Simulation summary

Q: What does r2SCAN meta-GGA give for Hf<sub>0.5</sub>Zr<sub>0.5</sub>O<sub>2</sub>:Gd,F (P21/c monoclinic) with 12.5% cation-site Gd and 6.25% anion-site F (stress-free, one quasi-random Hf14Zr14Gd4O60F4 cell)?
A: The one third of the trace of the static dielectric tensor at fixed strain is 18.3, the lowest principal static dielectric constant at constant strain is 15.5, the intermediate principal low-frequency dielectric constant at constant strain, ionic plus electronic is 19.2 and the largest principal static dielectric constant at fixed strain is 20.2.

Task: estimate the HSE06 hybrid DFT result for the polar Pca2₁ phase of HfO<sub>2</sub> with 6.25 cat.% Y and 6.25 cat.% V (stress-free, one quasi-random Hf28Y2V2O64 cell).
Answer: one third of the trace of the static dielectric tensor at fixed strain 28.1, ε<sub>aa</sub>(0) at fixed strain, a being the long axis 21.7, b-axis static k value at fixed strain 29.8 and static dielectric tensor component ε<sub>33</sub> at fixed strain, with 3 along the polar axis c 32.8

Task: estimate the r2SCAN meta-GGA result for polar orthorhombic (Pca21) Hf0.5Zr0.5O2 with Se on 1.56% of the anion sites (stress-free, one quasi-random Hf16Zr16O63Se cell).
Answer: one third of the trace of the static dielectric tensor at fixed strain 24.4, ε<sub>aa</sub>(0) at fixed strain, a being the long axis 21.7, b-axis static k value at fixed strain 26.3 and static dielectric tensor component ε<sub>33</sub> at fixed strain, with 3 along the polar axis c 25.2

Q: What does DFT-LDA give for polar orthorhombic (Pca21) HfO2 with Ho on 12.5% of the cation sites and compensating vacancies on 3.12% of the O sites (stress-free, one quasi-random Hf28Ho4O62 cell)?
A: The one third of the trace of the static dielectric tensor at fixed strain is 22.6, the ε<sub>aa</sub>(0) at fixed strain, a being the long axis is 19.7, the b-axis static k value at fixed strain is 23.0 and the static dielectric tensor component ε<sub>33</sub> at fixed strain, with 3 along the polar axis c is 25.2.

Q: What does r2SCAN+rVV10 give for (Al,Gd):Hf<sub>0.5</sub>Zr<sub>0.5</sub>O<sub>2</sub>, tetragonal P42/nmc, 3.12% Al plus 3.12% Gd cation-site substitution with compensating vacancies on 1.56% of O sites (stress-free, one quasi-random Hf15Zr15AlGdO63 cell) (remark: this method missed its lab check; functionals disagree widely)?
A: The one third of the trace of the static dielectric tensor at fixed strain is 46.0, the lowest principal static dielectric constant at constant strain is 19.1, the intermediate principal low-frequency dielectric constant at constant strain, ionic plus electronic is 41.1 and the largest principal static dielectric constant at fixed strain is 77.7.

Q: What does HSE06 hybrid DFT give for HfO<sub>2</sub> in the tetragonal P42/nmc structure with Y replacing 3.12% of the cations and H replacing 1.56% of the anions (stress-free, one quasi-random Hf31YO63H cell) (remark: the same calculation in r2SCAN+rVV10 missed its lab check; the tetragonal cell is distorted, and is tetragonal only on average; functionals disagree widely)?
A: The one third of the trace of the static dielectric tensor at fixed strain is 35.4, the lowest principal static dielectric constant at constant strain is 18.0, the intermediate principal low-frequency dielectric constant at constant strain, ionic plus electronic is 35.1 and the largest principal static dielectric constant at fixed strain is 53.2.

Q: What does r2SCAN meta-GGA give for N-substituted o-Hf<sub>0.5</sub>Zr<sub>0.5</sub>O<sub>2</sub> (Pca2₁, polar) with N on 3.12% of anion sites and compensating vacancies on 1.56% of O sites ((001) film at -2% biaxial strain, one quasi-random Hf16Zr16O61N2 cell) (remark: not checked against measurements)?
A: The one third of the trace of the static dielectric tensor at fixed strain is 21.8, the low-frequency dielectric constant along the growth direction at constant strain is 23.8, the ε<sub>∞</sub> (mean) is 4.96, the ε<sub>aa</sub>(0) at fixed strain, a being the long axis is 19.2, the b-axis static k value at fixed strain is 22.3 and the static dielectric tensor component ε<sub>33</sub> at fixed strain, with 3 along the polar axis c is 23.8.

Task: estimate the r2SCAN meta-GGA result for polar orthorhombic (Pca21) ZrO<sub>2</sub> with Sn on 6.25% of the cation sites ((001) film at 0% biaxial strain, one quasi-random Zr30Sn2O64 cell) (remark: not checked against measurements).
Answer: one third of the trace of the static dielectric tensor at fixed strain 25.9, low-frequency dielectric constant along the growth direction at constant strain 29.0, ε<sub>∞</sub> (mean) 5.00, ε<sub>aa</sub>(0) at fixed strain, a being the long axis 21.1, b-axis static k value at fixed strain 27.7 and static dielectric tensor component ε<sub>33</sub> at fixed strain, with 3 along the polar axis c 29.0

Task: estimate the DFT (PBEsol) result for Zn-doped anatase TiO<sub>2</sub> (1 Zn substituting for Ti and 1 interstitial Zn per 16 formula units) (lowest arrangement found, stress-free, space group Pm, the ideal anatase cell's axes a ≤ b, single domain at 0 K and fixed strain) (remark: the same calculation in r2SCAN+rVV10 missed its lab check; functionals give different space groups; the cell is polar, so this may be a frozen ferroelectric's response).
Answer: average static dielectric constant 79.6, a-axis static dielectric constant 125, static relative permittivity along the b axis 85.5 and c-axis static dielectric constant 27.9

Task: estimate the HSE06 hybrid DFT result for polar orthorhombic (Pca21) ZrO2 with Sc on 12.5% of the cation sites and Mo on 6.25% of the cation sites (stress-free, one quasi-random Zr26Sc4Mo2O64 cell).
Answer: one third of the trace of the static dielectric tensor at fixed strain 26.9, ε<sub>aa</sub>(0) at fixed strain, a being the long axis 20.7, b-axis static k value at fixed strain 29.0 and static dielectric tensor component ε<sub>33</sub> at fixed strain, with 3 along the polar axis c 31.0

Q: What does r2SCAN meta-GGA give for tetragonal (P42/nmc) Hf0.5Zr0.5O2 with Sc on 6.25% of the cation sites and P on 6.25% of the cation sites (stress-free, one quasi-random Hf14Zr14Sc2P2O64 cell) (remark: the same calculation in r2SCAN+rVV10 missed its lab check; the tetragonal cell is distorted, and is tetragonal only on average; the cell is held, and may deform if free; linear only in small fields)?
A: The one third of the trace of the static dielectric tensor at fixed strain is 31.8, the lowest principal static dielectric constant at constant strain is 22.2, the intermediate principal low-frequency dielectric constant at constant strain, ionic plus electronic is 33.8 and the largest principal static dielectric constant at fixed strain is 39.3.

Q: What does DFT (PBEsol) give for Ruddlesden-Popper Ba4Hf3O10 ((001) film at +2% biaxial strain, space group Cmce, the ideal Ruddlesden-Popper cell's axes a ≤ b, single domain at 0 K and fixed strain) (remark: not checked against measurements; functionals give different space groups)?
A: The average static dielectric constant is 57.6, the static relative permittivity along the film normal is 23.2, the a-axis static dielectric constant is 74.8, the static relative permittivity along the b axis is 74.8 and the c-axis static dielectric constant is 23.2.

Q: What does DFT-LDA give for HfO<sub>2</sub> in the tetragonal P42/nmc phase with 3.12% strontium and 6.25% tantalum substitution on the cation sublattice (stress-free, one quasi-random Hf29Ta2SrO64 cell) (remark: the same calculation in r2SCAN+rVV10 missed its lab check; the tetragonal cell is distorted, and is tetragonal only on average)?
A: The one third of the trace of the static dielectric tensor at fixed strain is 29.1, the lowest principal static dielectric constant at constant strain is 24.0, the intermediate principal low-frequency dielectric constant at constant strain, ionic plus electronic is 30.6 and the largest principal static dielectric constant at fixed strain is 32.6.

Task: estimate the r2SCAN+rVV10 result for monoclinic HfO<sub>2</sub> (P21/c) alloyed with Sc and W at 12.5% and 6.25% of the metal sites, respectively (stress-free, one quasi-random Hf26Sc4W2O64 cell).
Answer: one third of the trace of the static dielectric tensor at fixed strain 18.5, lowest principal static dielectric constant at constant strain 14.9, intermediate principal low-frequency dielectric constant at constant strain, ionic plus electronic 19.2 and largest principal static dielectric constant at fixed strain 21.2

Q: What does DFT (PBEsol) give for Be-alloyed rock-salt CaO containing 2 Be in place of Ca per 16 formula units (one quasi-random cell, stress-free, space group P-1, pseudocubic axes a ≤ b ≤ c, single domain at 0 K and fixed strain) (remark: the same calculation in r2SCAN+rVV10 missed its lab check)?
A: The average static dielectric constant is 13.5, the a-axis static dielectric constant is 13.4, the static relative permittivity along the b axis is 13.2 and the c-axis static dielectric constant is 13.9.

Q: What does DFT (PBEsol) give for monoclinic (P21/c) HfO2 with S on 6.25% of the anion sites (stress-free, Hf32O60S4 cell)?
A: The one third of the trace of the static dielectric tensor at fixed strain is 20.5, the lowest principal static dielectric constant at constant strain is 17.3, the intermediate principal low-frequency dielectric constant at constant strain, ionic plus electronic is 21.1 and the largest principal static dielectric constant at fixed strain is 23.2.